{"formula": "cubic Al2NiTi", "sg": "No. 225", "xc": "LDA", "density of states within about 0.2 eV of the Fermi level [states/eV per atom]": 1.046, "mean Fermi velocity [10⁵ m/s]": 2.064, "largest spin moment on one atom [μB]": 0.000}
{"formula": "tetragonal Co6NbW", "sg": "No. 123", "case": "(001) in-plane biaxial strain of +3.6%", "xc": "r2SCAN", "density of states within about 0.2 eV of the Fermi level [states/eV per atom]": 0.933, "energy relative to the unstrained cell [meV/atom]": 36.86, "mean in-plane stress, positive in tension [GPa]": 13.43}